| compound | symmetry | system | functional | remark | result |
|---|---|---|---|---|---|
| amorphous SiO₂ surface with an OH density of 4.1 nm⁻² | - | reaction O-H* + MoOCl4 → O-MoOCl3* + HCl at a full inhibitor layer of ethanol (bound by EtOH + OH* → C2H5O* + H2O; 3.4 per nm²), 1.45 nm² cell, gas at 10 Pa | transition-state theory on optB88-vdW//r²SCAN+rVV10 | not checked against measurements; one patch of a glass that a learned potential made; the slab has a lower form; with estimated vibrations | log10 of the net rate per site in s⁻¹ at 250 °C, ignoring competing reactions -10.9; log10 of the net rate per site in s⁻¹ at 400 °C, ignoring competing reactions -8.7; log10 of the net rate per site in s⁻¹ at 550 °C, ignoring competing reactions -7.3 |
| (0001) surface of β-Si₃N₄ with NH₂ and NH coverages of 6.0 and 6.0 nm⁻² | - | C atom (in C4H14N3Ti; bonded to 3 H and N; one of 4 alike) of the adsorbed product of the step N-Ti(NMe2)3* + NH3 → N-Ti(NH2)(NMe2)2* + HNMe2 (earlier: Ti(NMe2)4 binds at N-H and loses NMe2 as HNMe2), coverage 0.67 per nm² | HSE06 ΔSCF on r²SCAN+rVV10 geometries | not checked against measurements; the product may have lower forms | ΔEB(C 1s) relative to C bound to 3 H and N in TDMAT vapor -1.07 eV |
| InGaZnO₄ in a low-density amorphous state at 5.53 g/cm³ | - | Ga atom (bonded to 4 O; 2.79 Å from the defect) at interstitial H (charge -1; as H on metal; nearest metals Zn at 1.8 Å, In at 1.9 Å, Zn at 2.5 Å, Ga at 2.8 Å and In at 3.1 Å) | DFT-r2SCAN | not checked against measurements; a learned potential made the glass; usually not the lowest form at this charge; without the cell's charged background, about 0.2 eV higher per unit of positive charge; with the core hole its sign may differ | initial-state Ga 1s binding energy relative to the average for gallium in the defect-free film -0.24 eV; initial-state Ga 1s core-level shift (CLS) from the same atom's binding energy in the pristine structure -0.21 eV |
| a-Ga₂O₃ | - | Ga atom (bonded to 5 O at 1.90 to 1.97 Å) (the higher in coupling of 2 such), defect-free, quenched sample 2 | r²SCAN with semicore states | such values missed their lab check; a learned potential made the glass | ⁷¹Ga NMR quadrupolar coupling parameter C_Q 18.4 MHz |
| atomic H adsorbed on Ru(0001) precovered with 2.5 chd per nm² | - | 1.59 nm² cell, chd: 1,3-cyclohexadiene | rev-vdW-DF2 | this method missed its lab check on clean surfaces | formation energy referenced to gas-phase H₂ -0.50 eV |
| Mo | Im-3m | interstitial N, 108-site supercell | DFT-r2SCAN | not checked against measurements | stabilization energy relative to N sitting off-center in the Mo vacancy (positive if more stable, any replaced atom going to the bulk) 1.09 eV |
| wurtzite AlN | P63mc | Si on N's site, charge +2, spin 3/2, about C3v symmetry | PBEsol on HSE06 geometries | such values missed their lab check; not corrected for spin contamination; values under 150 MHz may be the supercell's | spin-spin contribution to the zero-field splitting D -51 MHz; absolute value of the rhombic ZFS parameter E (spin-spin part) 0.00 MHz |
| fluorine-passivated Si(100)-2×1 surface with a single F on every dimer atom | - | surface Si atom (bonded to F and 2 Si, and to N of the adsorbate; 1.4 Å below the adsorbate-free surface's top heavy atom) beside reacted pyridine (inserted into a surface Si-Si bond), coverage 0.85 per nm² | r²SCAN+rVV10 | other products may be lower | Si–F bond length 1.61 Å; length of the shortest silicon–silicon bond 2.35 Å; Si-Si bond length (max) 2.36 Å; interatomic distance of the Si-N bond (substrate to adsorbate) 1.74 Å |
| O vacancy filled by one H in amorphous In-Ga-Zn oxide, In:Ga:Zn atomic ratio 1:3:6 | - | mean over 3 sites with 2 Ga + 2 Zn around the site | DFT-HSE06 | a learned potential made the glass; not checked against measurements; leaves out levels buried in the valence band; some of its traps are shallow in r2SCAN, and may ionise in a larger cell | filled KS defect level referenced to the conduction-band minimum, charge -1 -1.33 eV |
| a-InGaZnO (In:Ga:Zn = 2:1:1) | - | O atom (bonded to 3 In; 3.22 Å from the defect) at interstitial H (charge -1; as a hydroxyl; nearest metals In at 2.5 Å, In at 2.7 Å, Zn at 2.7 Å, In at 2.8 Å and Ga at 3.0 Å) | HSE06 on r²SCAN geometries | such values missed their lab check; a learned potential made the glass; metals trap two of the electrons, and in HSE06 such forms are almost never as stable as charge +1; includes a lasting rearrangement of the glass | ¹⁷O C_Q 5.60 MHz |
| surface-hydroxylated α-Al₂O₃(0001) with bridge-bonded OH at an areal density of 15.3 nm⁻² | - | band of the bend of OH bonded to two Al and Hf (the 3rd highest in wavenumber of 3 such; one mode per cell) at the reacting site after the step O-H* + O-HfCl3* → (O)2HfCl2* + HCl (earlier: HfCl4 binds at O-H and loses Cl as HCl), 1.4 nm² cell | rev-vdW-DF2 | such values missed their lab check in r2SCAN+rVV10; the product may have lower forms | harmonic wavenumber 740 1/cm |
| ceria (CeO₂) | - | Ti_Ce | DFT-HSE06 | this method missed its lab check on levels | PL FWHM (300 K, electron capture, initial charge +3) 0.76 eV |
| P substituting for Al at the Σ3 (111)[11̄0] symmetric tilt grain boundary in CsCl-type RuAl | - | 3.24 solute atoms per nm² | r²SCAN + Landauer transport | this method missed its lab check on pure metals' clean boundaries; may not be converged | segregation-induced change in GB specific resistance -0.020 fΩ m²; resistance–area product (RA) 1.48 fΩ m²; average reflection probability R 67.3 %; Landauer–Büttiker conductance per unit area 0.4538 ×10¹⁵ S/m² |
| hydroxylated (1̄11) surface of monoclinic HfO₂ with 2.3 terminal and 2.3 bridging OH groups per nm² | - | surface Hf atom (bonded to 6 O, and to O of the adsorbate; 1.9 Å below the adsorbate-free surface's top heavy atom) beside intact adsorbed N2O, coverage 0.76 per nm² | r²SCAN ΔSCF on r²SCAN+rVV10 geometries | its lab check passed, but had no case like this; its calibration, in a metal, may not carry over; less sure for a transition metal in a compound | Hf 4f7/2 BE (vs. E_vac of the adsorbate-free surface, one-point calibration to experiment) 21.54 eV |
| CH on the Hf/N-terminated (100) surface of HfN | - | - | r²SCAN+rVV10//rev-vdW-DF2 | the same calculation in rev-vdW-DF2 missed its lab check; the program warned about an electronic state | formation energy relative to CH₄(g) and H₂(g) 2.09 eV |
| wurtzite AlN with Zr on 6.25% of the cation sites and compensating vacancies on 2.08% of the cation sites | - | stress-free, one quasi-random Al44Zr3N48 cell, single domain | DFT-HSE06 | the same calculation in r2SCAN+rVV10 missed its lab check | d33 9.1 pm/V; d31 -3.2 pm/V; d15 -2.5 pm/V; piezoelectric strain coefficient d33,f of a laterally clamped film, along c 6.79 pm/V |
| titanium nitride | Fm3̄m | crystal surface cut parallel to the (5 1̄ 1) plane, unreconstructed, vicinal to (100), lowest-energy edge termination in PBEsol at midway chemical potentials, whose least coordinated atom is N with 3 neighbours, with 0.5 more N atoms per period than the crystal and its terraces would have | LDA on rescaled PBEsol geometries | not checked against measurements | specific surface energy (chemical potentials midway between the pure elements' limits) 2.48 J/m² |
| COOH* → COH* + O* on Rh(211) | - | - | rev-vdW-DF2 | this method missed its lab check | activation energy from the adsorbed reactant 1.35 eV |
| Al(C₂H₅)₂ on the Al/Co-terminated (110) surface of CoAl | - | - | rev-vdW-DF2 | this method missed its lab check | formation energy, ΔE_form, using solid Al, CH₄ gas and H₂ gas as references 1.19 eV |
| rs-MgO (16-f.u. supercell, 4 Mg replaced with Be) | - | one quasi-random cell, (111) film clamped to the lattice of NbN, space group P1, pseudocubic axes a ≤ b ≤ c, single domain at 0 K and fixed strain | DFT-PBEsol | the same calculation in r2SCAN+rVV10 missed its lab check; the rock-salt cell is probably only metastable; the rock-salt cell is far from its ideal form; for one orientation of the dopants; r2SCAN+rVV10 misses the rise in permittivity seen in real (Be,Mg)O films | orientationally averaged static dielectric constant 12.9; out-of-plane static dielectric constant 13.8; static relative permittivity along the a axis 6.53; b-axis static k value 7.92; static k value in the c direction 24.3 |
| Hf | P63/mmc | Ru migration by the vacancy mechanism, on Hf's site, paired with a vacancy of Hf | PBEsol on r²SCAN geometries | not checked against measurements | activation energy for migration within the (001) plane 0.84 eV; upper bound on the 3D migration barrier 0.85 eV; E_saddle,max (solute hops) − E_min (solute–vacancy pair) 0.84 eV; solute–vacancy binding enthalpy at 0 K (positive when the pair is bound) 0.15 eV |
| rhenium | P6₃/mmc | Ge substituting for Re at the I2 intrinsic stacking fault on (0001) | RPBE on r²SCAN geometries | not checked against measurements; the reference site may not be converged | E_seg at the site nearest the fault plane, negative for binding 0.208 eV; minimum segregation energy among sites near the fault, negative if attractive -0.008 eV |
| fluorinated monoclinic HfO2(-111), with 18.3 F per nm² | - | reaction Hf(hfac)2* + F* + Hhfac(g) → Hf(hfac)3* + HF(g) at a top Hf atom (originally bonded to already come out onto the surface, 6.3 Å from its site, and has 6 F), in a rebuilt form of the surface, 1.31 nm² cell | HSE06-D3(BJ)//r²SCAN+rVV10 | not checked against measurements; crowded by its periodic images; the surface has many rebuilt forms, and lower ones may exist; the surface is metastable, as it has a lower form | reaction energy of the ligand's uptake 0.69 eV |
| single Ru adatom on the Ru/Ta(110) surface alloy with 25% Ru in the top layer | - | - | transition-state theory on PBEsol with r²SCAN+rVV10's prefactor | not checked against measurements; the added element's arrangement is assumed | per-path rate constant for hopping in the lowest-barrier direction at 25 °C 0.024 s⁻¹; per-path rate constant for hopping in the lowest-barrier direction at 100 °C 15 s⁻¹; per-path rate constant for hopping in the lowest-barrier direction at 250 °C 22000 s⁻¹; per-path rate constant for hopping in the lowest-barrier direction at 400 °C 1.3e+06 s⁻¹ |
| tungsten disilicide | I4/mmm | freestanding (001) thin film (t = 0.39 nm), 3 atomic layers, both faces Si-terminated and cut 1.29 Å above the next W layer | DFT-r2SCAN | not checked against measurements | excess energy with respect to bulk at 0 K 1.113 eV per atom; excess energy normalized by the nominal surface area at 0 K 2.59 J/m² |
| N on O's site in amorphous Ga-Zn oxide (Ga:Zn = 5:1) | - | at an O site originally bonded to Ga at 1.90 Å, Ga at 1.92 Å, Zn at 2.01 Å, Zn at 2.12 Å | DD-PBE0 | a learned potential made the glass; not checked against measurements, and a related check on crystals missed; one site in one model | transition level (+1/-1) below Ec 2.11 eV; transition level (+1/-1) above Ev 2.58 eV |